Compound, Space group, System, Method, Remark, Result
P2 Rh5 Y2, "P4/mmm, #123", -, DFT (PBEsol), -, lowest zone-centre optic mode frequency (negative when imaginary) 101.3 cm-1
Eu1 Pd2 Si2, "P4/nmm, #129", -, MACE-MPA-0 (machine-learned potential), -, lowest zone-centre optic mode frequency (negative when imaginary) 62.32 cm-1
Tl1 Y3, "Pm-3m, #221", (111)-plane biaxial strain: -0.75%, r2SCAN meta-GGA, -, lowest zone-centre optic mode frequency (negative when imaginary) 81.34 cm-1
Ag1 Nb3, "Pm-3n, #223", -, PET-OMat-S (machine-learned potential), -, lowest zone-centre optic mode frequency (negative when imaginary) 82.26 cm-1
Mo1 O5 Zn2, "C2, #5", -, CHGNet 0.3.0 (machine-learned potential), -, lowest zone-centre optic mode frequency (negative when imaginary) -48.47 cm-1
Co2 Pt3, "C2/m, #12", -, EAM (force field), -, lowest zone-centre optic mode frequency (negative when imaginary) 95.89 cm-1
CrRh4CuAl2, P4/mmm, -, SevenNet-l3i5 (machine-learned potential), -, lowest zone-centre optic mode frequency (negative when imaginary) 105.3 cm-1
Ga4AlSb5, Cm, -, DFT (PBEsol), doubtful: it relaxed to a cell whose proportions differ from the given one's by over 8%, lowest zone-centre optic mode frequency (negative when imaginary) 32.93 cm-1
Mg5 S4 Te2 Zn1, "P3m1, #156", -, PET-MAD-S 1.6+D3(BJ) (machine-learned potential), -, lowest zone-centre optic mode frequency (negative when imaginary) 25.80 cm-1
TiWCo9Cu, R3m, -, SevenNet-0 (machine-learned potential), -, lowest zone-centre optic mode frequency (negative when imaginary) 87.13 cm-1
Nb1 S5 Te1 W2, "P3m1, #156", -, GFN1-xTB (tight binding), -, lowest zone-centre optic mode frequency (negative when imaginary) 19.67 cm-1
Be5 Cd3 Se4 Te4, "R3m, #160", -, PET-OMat-S (machine-learned potential), -, lowest zone-centre optic mode frequency (negative when imaginary) 21.01 cm-1
Be5 S1 Te4, "Imm2, #44", -, PET-OMat-S+D3(BJ) (machine-learned potential), -, lowest zone-centre optic mode frequency (negative when imaginary) 68.55 cm-1
Al3Mo13, Amm2, -, MACE-MPA-0 (machine-learned potential), -, lowest zone-centre optic mode frequency (negative when imaginary) 117.1 cm-1
Ca1 O5 Sr1 Te1, "Cm, #8", -, SevenNet-l3i5 (machine-learned potential), -, lowest zone-centre optic mode frequency (negative when imaginary) 105.7 cm-1
Au1 Hf8 Ru3, "P4/mmm, #123", -, HSE06 hybrid DFT, -, lowest zone-centre optic mode frequency (negative when imaginary) 36.40 cm-1
Co1 Ni2 Pt2 Rh1, "Cm, #8", -, MACE-MPA-0 (machine-learned potential), -, lowest zone-centre optic mode frequency (negative when imaginary) 77.94 cm-1
Ga3 In1 P3 Sb1, "P3m1, #156", -, r2SCAN meta-GGA, -, lowest zone-centre optic mode frequency (negative when imaginary) 42.41 cm-1
F6 In1 Ti1, "R-3, #148", -, r2SCAN meta-GGA, -, lowest zone-centre optic mode frequency (negative when imaginary) -885.1 cm-1
Hg3 S2 Se4 Zn3, "P3m1, #156", -, Stillinger-Weber (force field), -, lowest zone-centre optic mode frequency (negative when imaginary) 27.89 cm-1
As1 Cd1 Ge2 P3 Sn1, "P1, #1", -, MACE-MPA-0 (machine-learned potential), -, lowest zone-centre optic mode frequency (negative when imaginary) 52.77 cm-1
Co3 Cu3 Sb2, "Amm2, #38", -, PET-OMat-S (machine-learned potential), -, lowest zone-centre optic mode frequency (negative when imaginary) 78.90 cm-1
K2UO4, I4/mmm, -, r2SCAN meta-GGA, -, lowest zone-centre optic mode frequency (negative when imaginary) 99.76 cm-1; average ε∞ 3.562; isotropically averaged refractive index n(λ → ∞) 1.887; Δn (ne − no) -0.246
Ba1 Mg1 P2 Zn5, "P4/mmm, #123", -, MACE-MPA-0 (machine-learned potential), -, lowest zone-centre optic mode frequency (negative when imaginary) 42.82 cm-1
Co6 Ge4 Pt1, "P3m1, #156", -, SevenNet-0 (machine-learned potential), -, lowest zone-centre optic mode frequency (negative when imaginary) 35.19 cm-1
Hg7S2Se2Te3, R3m, -, Stillinger-Weber (force field), -, lowest zone-centre optic mode frequency (negative when imaginary) 17.50 cm-1
FeV2InN, P4/mmm, -, PET-OMat-S (machine-learned potential), -, lowest zone-centre optic mode frequency (negative when imaginary) 142.2 cm-1
Al4 B2 P5 Sb1, "P3m1, #156", -, PET-OMat-S (machine-learned potential), -, lowest zone-centre optic mode frequency (negative when imaginary) 37.81 cm-1
Ge3 O8 Pb5, "I4mm, #107", -, SevenNet-l3i5 (machine-learned potential), -, lowest zone-centre optic mode frequency (negative when imaginary) -165.1 cm-1
Cd1 Rb4 Sn2 Zn1, "C2/m, #12", -, MACE-MPA-0 (machine-learned potential), -, lowest zone-centre optic mode frequency (negative when imaginary) 37.05 cm-1
Ag1 Cu1 Fe2 Pt6, "Cm, #8", -, EAM (force field), -, lowest zone-centre optic mode frequency (negative when imaginary) 45.16 cm-1
C10H6Tl2F4N4, "C2/m, #12", external pressure of 4 GPa, rVV10, -, lowest zone-centre optic mode frequency (negative when imaginary) -26.84 cm-1